Computed values

HSE06 (partly with r²SCAN force constants) + T-matrix and Boltzmann transport gives iron at the aluminum position (Fe$_{\mathrm{Al}}$) in alpha-Al$_2$O$_3$ (neutral charge state, spin moment 5 μ$_B$, defect density 1×10²⁰ cm⁻³) (remark: the same calculation in r2SCAN missed its lab check; leaves out scattering by the defect's spin or reorientation) a mean phonon relaxation rate due to defect scattering at 2 THz of 0.14 ns⁻¹, a mean phonon relaxation rate due to defect scattering at 3 THz of 0.96 ns⁻¹, a mean phonon relaxation rate due to defect scattering at 4 THz of 4.8 ns⁻¹, a mean phonon relaxation rate due to defect scattering at 6 THz of 120 ns⁻¹, a mean phonon relaxation rate due to defect scattering at 8 THz of 89 ns⁻¹ and a mean phonon relaxation rate due to defect scattering at 12 THz of 62 ns⁻¹.

rev-vdW-DF2 gives Ti(cyclo[CCHCHCHCHCH])(C6H6) adsorbed on Al-terminated Al3Ti(110) (remark: this method missed its lab check) a formation energy w.r.t. Ti(s) + CH$_4$(g) + H$_2$(g) of 11.59 eV.

rev-vdW-DF2 gives CN adsorbed on Si-terminated MnP-type RhSi(011) (axes b < a < c) a shortest interfacial C–Si bond, adsorbate C to surface Si of 1.85 Å and an adsorbate C–N bond length of 1.17 Å.

LAK on r²SCAN geometries gives cubic SiC (3C, F-43m) with 3.12% of the silicon atoms replaced by bismuth (1.5×10²¹ cm⁻³) (periodically repeated neutral dopants, lattice constants fixed at the undoped r2SCAN values, no SOC) (remark: the same calculation in HSE06 missed its lab check) a rigid-band electron optical effective mass of the undoped host at equal carrier density of 0.379 m_0 and a bare plasma frequency ω$_p$ of the pristine host under rigid-band n-type doping to the same carrier density of 2.34 eV.

RPBE//rev-vdW-DF2 predicts that the CH$_2$CC + O → CHCC + OH reaction with all species adsorbed on Ru(10$\bar{1}$5) (remark: not checked against measurements) has a reaction energy E$_{rxn}$, non-interacting separate adsorbates of 0.57 eV.

RPBE ΔSCF on r²SCAN+rVV10 geometries gives a Ru atom (bonded to 10 C) of gaseous bis(ethylcyclopentadienyl)ruthenium (Ru(EtCp)2) (molecule in vacuo) (remark: its lab check passed, but lacked some of these elements; less sure for a transition metal in a compound) a core-level Ru 3d5/2 binding-energy shift (relative to Ru bonded to 10 C in gaseous RuCp2) of -0.29 eV.

ωB97M-V without VV10//ωB97X-D3(BJ) predicts that gaseous MnBr(CO)5 (name: bromopentacarbonylmanganese) has a magnitude of the dipole moment of 3.63 D.

HSE06 predicts that wurtzite GaN with 12.5% Sr and 12.5% Sn on the cation sublattice (zero external stress, random alloy modelled by one Ga$_{36}$Sr$_6$Sn$_6$N$_{48}$ SQS) (remark: not checked against measurements) has a lattice parameter a of 3.325 Å and a lattice constant c of 5.351 Å.

HSE06 predicts that a C atom (bonded to 4 Si at 1.89 to 1.94 Å; 1.9 Å from the defect's centre; 1.3 Å into the 4H-SiC from the interface at the Si face (0001) of 4H-SiC) at a Si dangling bond (backed by three C) (charge 0; spin moment 1 μB; 0.8 Å into the 4H-SiC from the interface at the Si face (0001) of 4H-SiC) in a stack of SiO$_2$ on the polar planes of SiC (4H polytype, model 2) (remark: one small model of the interface) has an IAO partial charge on C in the ground state of -1.06 e.

r²SCAN + dilute-defect thermodynamics gives cubic ScAl (space group Pm$\bar{3}$m) (Al-rich by 0.2 at.%) (remark: this method missed its lab check on diffusion in compounds) an effective activation energy for Al vacancy-mediated diffusion at 300 °C (formation + migration) of 3.53 eV, an effective activation energy for Sc vacancy-mediated diffusion at 300 °C (formation + migration) of 1.73 eV, an E$_a$ = E$_f$ + E$_m$ for diffusion mediated by Al antisite-vacancy pairs at 300 °C, effective value of 1.54 eV, an E$_a$ = E$_f$ + E$_m$ for diffusion mediated by Sc antisite-vacancy pairs at 300 °C, effective value of 5.25 eV, a total effective activation energy for diffusion by vacancy pairs (divacancies) at 300 °C, formation plus migration of 3.00 eV and an E$_a$ = E$_f$ + E$_m$ for diffusion by the Al interstitial mechanism at 300 °C, effective value of 3.72 eV.

DD-PBE0 gives oxygen interstitial (O_i) in a-In-Ga-Zn-O with In:Ga:Zn = 2:3:1 (at a site where it rests at charge 0 as a peroxide ion, with O bonded to Ga at 1.91 Å, In at 2.13 Å, and O bonded to Zn at 2.05 Å, In at 2.25 Å, In at 2.62 Å) (remark: a learned potential made the glass; not checked against measurements, and a related check on crystals missed; a single hole may be bound too weakly; one site in one model) a trap depth E$_c$ − E$_t$ (0/-1) of 1.14 eV, a trap depth E$_c$ − E$_t$ (-1/-2) of 1.80 eV, a trap level E$_t$ − E$_v$ (0/-1) of 2.41 eV and a trap level E$_t$ − E$_v$ (-1/-2) of 1.74 eV.

r²SCAN+rVV10 gives single Ru atom on freestanding 1T-HfSe$_2$ monolayer with one Se vacancy in the top Se layer (adsorbed from below) (remark: this method missed its lab check) a height above the mid-plane of the sheet of -1.29 Å.